Formula	Symmetry	System	Theory	Remark	Result
hafnium diboride (HfB2)	P6/mmm, hexagonal	Fe_{i} diffusion	r²SCAN	a structure wasn't relaxed in its final electronic state	magnetic moment of Fe (in the lowest state) 0.89 μB; relaxation volume (in the lowest state) 22.3 Å³; shortest Fe-B distance (in the lowest state) 1.91 Å
molybdenum monophosphide (MoP)	P-6m2, hexagonal	Fe diffusion by exchange with a vacancy, on the Mo sublattice, in a pair with one Mo vacancy	PBEsol on r²SCAN geometries	-	magnetic moment of Fe (at the transition state) 1.11 μB